First-principles data

At the r2SCAN+rVV10, from the optical spectrum level, CaGa₂Li (Cmcm) shows a Drude plasma frequency of 4.35 eV.

According to r2SCAN, from the optical spectrum, B2 TcV has a Drude plasma frequency of 5.47 eV.

According to r2SCAN, from the optical spectrum, IrTe₅ (P3̄m1) has a Drude plasma frequency of 4.28 eV.

According to r2SCAN, from the optical spectrum, BaHf₆N₉Sr₂ (P6₃/mmc) has a Drude plasma frequency of 4.81 eV.